When the (112) surface of cristobalite-like GeSe2 [I-42d] (ending in 1.5 Se (out of 2 Se) over Ge, from the bulk band edges) is calculated with HSE06, the valence band maximum below the vacuum level is 6.46 eV. We ran r2SCAN+rVV10 on the (001) surface of BaP4Te2 [Pnma] (ending in Te over P, P, BaTe and 2 P, from the bulk band edges) and found that its valence band maximum below the vacuum level is 5.08 eV.